DFT results

Q: What does r2SCAN+rVV10 give for diffusion of the Si vacancy along the coincidence interface of B20 CoSi(001) with two sheets of graphene (matched at 4:15 surface cells, rotated by 15°, graphene strained by 0.8% and -3%) (remark: the same calculation in r2SCAN missed its lab check; an idealized interface; the host has moments that may be an artifact; the defect probably lies lower away from the interface; not relaxed in its magnetic state; the interface was relaxed in a higher electronic state)?
A: The segregation energy relative to the same defect in bulk CoSi (negative = favourable) is -0.26 eV.

Q: What does DFT (PBEsol) give for diffusion of the Si self-interstitial along the coincidence interface of B20 CoSi(001) with Ti-terminated TiN(111) (matched at 6:15 surface cells, rotated by 0°, TiN strained by 1.5% and -2.4%) (remark: the same calculation in r2SCAN missed its lab check; an idealized interface; not relaxed in its magnetic state; the defect's lowest form includes an antisite, and might come apart; the interface was relaxed in a higher electronic state)?
A: The segregation energy relative to the same defect in bulk CoSi (negative = favourable) is -4.65 eV.

Q: What does r2SCAN meta-GGA give for diffusion of the Si vacancy along the coincidence interface of B20 CoSi(001) with Ti(0001) (matched at 6:15 surface cells, rotated by 0°, Ti strained by 3.4% and -0.5%) (remark: this method missed its lab check; an idealized interface; metastable, as the host can rebuild around the defect; the host has moments that may be an artifact; not relaxed in its magnetic state; the interface was relaxed in a higher electronic state)?
A: The segregation energy relative to the same defect in bulk CoSi (negative = favourable) is -0.56 eV.

Q: What does DFT (PBEsol) give for diffusion of the Si self-interstitial along the coincidence interface of B20 CoSi(001) with Ru(0001) (matched at 5:15 surface cells, rotated by 11.6°, Ru strained by 2.5% and -1.4%) (remark: the same calculation in r2SCAN missed its lab check; an idealized interface; not relaxed in its magnetic state; the defect's lowest form includes an antisite, and might come apart; the interface was relaxed in a higher electronic state)?
A: The segregation energy relative to the same defect in bulk CoSi (negative = favourable) is -4.97 eV.